Simulation summary

We ran RPBE//rev-vdW-DF2 on BC adsorbed on Al/Sc-terminated Al3Sc(111) (remark: the same calculation in rev-vdW-DF2 missed its lab check) and found that its formation energy E_f with respect to gaseous BH3, CH4 and H2 is 1.35 eV. When F on O's site in amorphous In-Ga-Zn oxide (In:Ga:Zn = 4:2:3) (mean over sites, Fermi level at the conduction band minimum, against ½F2 and ½O2) is calculated with HISS (remark: a learned potential made the glass; not checked against measurements; some of its traps are shallow in r2SCAN, and may ionise in a larger cell), the formation energy in charge state -1 is 0.30 eV.